Calculated properties

At the HSE06-D3(BJ)//r2SCAN+rVV10 level, the etch step (*O)2SiF(OH) + H2O(g) → (*O)SiF(OH)2 + *OH (H2O breaking the Si-O back bond) on OH-terminated α-quartz SiO2(0001) (9.7 geminal silanols/nm²) (1.44 nm² cell) (remark: not checked against measurements) shows an adsorption energy of the unreacted molecule (negative = exothermic) of -0.52 eV, a reaction energy from the separated reactants to the product of 0.01 eV and an energy change of reaction from isolated reactants to product, best site found of -0.08 eV. At the transition-state theory on rev-vdW-DF2//r2SCAN+rVV10 (no better than guessing on published processes) level, the initial uptake of tricarbonyl(trimethylenemethane)ruthenium after the inhibitor aniline (100 Pa; a full layer wherever it stays) on clean Pt(111) compared with amorphous SiO2 with an OH density of 4.1 nm⁻² (precursor at 10 Pa) (remark: this method missed its lab check on sticking probabilities; first steps on ideal surfaces, not a film's selectivity; one patch of a glass that a learned potential made; the limits are for a further step that takes 1 s or no time; the reference surface relaxed to a lower form; the slab has a lower form; this approach missed its lab check on selectivity) shows a lower limit of log_10[R_uptake(Pt(111))/R_uptake(SiO2)] at 350 °C of 7.5 and an upper limit of the common logarithm of the uptake rate on Pt(111) divided by that on SiO2, 350 °C of 11.6.